Computed values

Task: estimate the r²SCAN result for orthorhombic SmCo2In (space group No. 51).
Answer: resistivity times mean free path along worst axis 41.2 ×10⁻¹⁶ Ω m²